Simulation summary

We ran r²SCAN on the zirconium gallium antimonide Zr5GaSb3 [No. 193] and found that its electrons per atom (filled shells, Sb 5s) is 1.5, its band centre from the Fermi level (filled shells, Sb 5s) is -10.46 eV, its electrons per atom (filled shells, Sb 5p) is 3.5 and its band centre from the Fermi level (filled shells, Sb 5p) is -3.88 eV. We ran r²SCAN+rVV10 on C6H5FN2O4 [No. 7] (remark: elastically unstable) and found that its elastic constant (C44) is 11.1 GPa, its elastic constant (C55) is 3.2 GPa, its elastic constant (C66) is -2.1 GPa, its elastic constant (C15) is -4.8 GPa, its elastic constant (C25) is -1.4 GPa and its elastic constant (C35) is -3.5 GPa.